DFT results

AgCu8In3 (P3m1), neutral Cu vacancy (site 2 of 4), 36-atom cell, from the pure elements
functional: hybrid DFT (HSE06)
remark: doubtful: it includes the strain energy of another functional's geometry
defect formation energy: 0.52 eV

cubic NaSr$_4$B$_3$N$_6$ (Im$\bar{3}$m, No. 229), neutral vacant Sr site (VSr), 28-atom cell, from the pure elements
functional: PET-OMat-S (machine-learned potential)
defect formation energy: 5.55 eV

triclinic Hf$_5$Ti$_2$C$_7$ (P$\bar{1}$, No. 2), neutral Ti antisite on the Hf site (TiHf) (site 1 of 3), 42-atom cell, from the pure elements
functional: DFT-LDA
remark: doubtful: it includes the strain energy of another functional's geometry
defect formation energy: 0.68 eV

trigonal Hf$_4$ZrSe$_6$Te$_4$ (P3m1, No. 156), neutral vacant Te site (VTe) (site 3 of 4), 45-atom cell, from the pure elements
functional: SevenNet-0 (machine-learned potential)
remark: doubtful: it includes the strain energy of another functional's geometry
defect formation energy: 1.75 eV

tetragonal zinc titanium nitride (I$\bar{4}$2d, No. 122), neutral vacant Ti site (VTi), 40-atom cell, from the pure elements
functional: hybrid DFT (HSE06)
remark: doubtful: it includes the strain energy of another functional's geometry
defect formation energy: 11.86 eV

cubic VCrMnGe (F$\bar{4}$3m, No. 216), neutral vanadium antisite on the Mn site, 32-atom cell, from the pure elements
functional: r2SCAN+rVV10
remark: doubtful: it includes the strain energy of another functional's geometry
defect formation energy: -0.24 eV

rhombohedral Zr$_6$TiC$_7$ (R$\bar{3}$m, No. 166), neutral vacant C site (VC) (site 3 of 4), 42-atom cell, from the pure elements
functional: hybrid DFT (HSE06)
remark: doubtful: it includes the strain energy of another functional's geometry
defect formation energy: 0.67 eV

orthorhombic PtNi$_{14}$Cu (Amm2, No. 38), neutral vacant Ni site (VNi) (site 2 of 7), 48-atom cell, from the pure elements
functional: PET-OMat-S (machine-learned potential)
defect formation energy: 1.54 eV

trigonal La$_2$SnI$_2$ (P$\bar{3}$m1, No. 164), neutral Ar at an interstitial site (Ar$_\text{i}$), 35-atom cell, from the pure elements
functional: rVV10
defect formation energy: 0.80 eV

tetragonal Ni$_2$AgAl$_3$ (P4/mmm, No. 123), neutral vacant Al site (VAl) (8-fold site), 24-atom cell, from the pure elements
functional: hybrid DFT (HSE06)
remark: doubtful: it includes the strain energy of another functional's geometry
defect formation energy: 2.81 eV

triclinic Cd$_8$S$_4$SeTe$_3$ (P1, No. 1), neutral Se antisite on the S site (SeS) (site 3 of 4), 32-atom cell, from the pure elements
functional: optB88-vdW
remark: doubtful: it includes the strain energy of another functional's geometry
defect formation energy: 0.33 eV

Cd3Zn2S4Te (Imm2), neutral Zn vacancy (next to 2 S and 2 Te), 30-atom cell, from the pure elements
functional: DFT (r2SCAN)
defect formation energy: 2.43 eV